IrAg2Cu3 (space group No. 10) by PBEsol (remark: without LO-TO splitting) => highest Γ-point phonon frequency 238 1/cm
RbSrCaO6I (space group No. 146) by r2SCAN+D4 => static ε_r 8.6
Ta2NbW3 (space group P4/mmm) by MS0 => cell volume per atom 16.5 Å3/atom
bismuth indate (space group No. 62) by r2SCAN => formation energy -1.53 eV/atom
KNaHgTe2 (space group No. 119) by vdW-DF3-opt1 => elastic modulus C44 2.75 GPa, Poisson's ratio (Voigt–Reuss–Hill average) 0.361
CsKZnO2 (space group No. 107) by r2SCAN => frequency of the highest optical mode at Γ in the computed cell 772.8 1/cm
Sn2CdS2Se (space group No. 156) by r2SCAN => cell volume per atom 24.2 Å3/atom
CsZnTlF4 (space group No. 107) by HSE06 => theoretical band gap 5.45 eV